{"formula": "TaNb2Ti2Mo", "sg": "Cmmm", "xc": "hybrid DFT (HSE06)", "remark": "without LO-TO splitting", "highest optical phonon frequency at Γ [1/cm]": 193}
{"formula": "ZnSiN2", "sg": "I-42d", "case": "+2% biaxial strain in the (110) plane, other dimensions held", "xc": "hybrid DFT (HSE06)", "remark": "without LO-TO splitting", "highest optical phonon frequency at Γ [1/cm]": 867}